Calculated properties

Formula  Space group  System  Method  Remark  Result
tetragonal carbon bisulfide  P42/mnm, tetragonal  -  LDA+SOC  -  mean electron effective mass 1.51 m_e
Be3Hg3SeTe5  P3m1  -  MN12-SX  -  computed band gap 0.4 eV
rhombohedral CaSbO3  R-3, rhombohedral  -  LAK  -  volume 14 Å³/atom
CaNiSi2  Cmmm  -  PET-OMat-S (machine-learned potential)  -  elastic Debye temperature 506.4 K
rhombohedral CrZr4N5  R-3m, rhombohedral  -  MACE-MPA-0 (machine-learned potential)  without LO-TO splitting  highest zone-center phonon frequency 473 cm-1
tetragonal MgZnSiAl2  I4mm, tetragonal  +1% uniaxial deformation along [110]  DFT-HSE06  -  density of states within about 0.2 eV of the Fermi level 0.269 states/eV per atom
tetragonal IrV7  I4/mmm, tetragonal  -  r2SCAN+SOC  -  formation energy -0.3 eV/atom
Na4GaBr5  C2/m  -  DFT-HSE06  -  computed band gap 4.3 eV
CoNi4  R-3m  +2.4% uniaxial strain along [0001]  r2SCAN-L  -  net magnetic moment 0.9 μB/atom
monoclinic Zn2Hg4PbCdTe8  Cm, monoclinic  -  DFT-r2SCAN  -  density 6.978 g/cm³; mean distance to the nearest neighbour 2.777 Å; lattice constant a 30.98 Å; lattice constant b 4.556 Å; lattice constant c 7.744 Å; β of the conventional cell 98.17 °
monoclinic BiLaKCsS4  P2/m, monoclinic  at the lattice parameters of CsKLaBiSe4  DFT-r2SCAN  doubtful  mean electron effective mass 0.40 m_e
cubic germanium disulphide  Pa-3, cubic  -  rev-vdW-DF2  -  density of states within about 0.4 eV of the Fermi level 0.451 states/eV per atom; energy relative to the P3121 structure 256.6 meV/atom